InGaZnO4 in the amorphous state, O atom (bonded to 3 In and 1 Zn; 2.98 Å from the defect) at an O vacancy holding one H (charge -1; as H on metal; the missing O was bonded to 2 In and 2 Zn; nearest metals In at 2.0 Å, Zn at 2.0 Å, In at 2.5 Å, Zn at 2.8 Å and Ga at 3.6 Å) / DFT (r2SCAN) (remark: such values missed their lab check; a learned potential made the glass; it may ionize in a larger cell; metals trap two of the electrons, and in HSE06 such forms are almost never as stable as charge +1; the sign means little, as η is near 1) / C_Q(¹⁷O): 2.55 MHz / quadrupolar asymmetry: 0.93